Compound & Symmetry & System & Method & Remark & Result \\
\hline
VSeS & No. 186 & - & r²SCAN+rVV10 & the magnetic order is undecided & largest site-resolved magnetic moment 0.95 μ_B; saturation magnetization 0.00 T; energy of the lowest non-ferromagnetic order relative to the ferromagnetic state -1 meV per magnetic atom \\
Pt2Au2IrO5 & Pmn21 & no spin & r²SCAN & - & crystallographic density D$_x$ 14.11 g/cm3; atomization energy per atom 4.49 eV per atom; electronic DOS g(E$_F$) 0.295 per eV per atom \\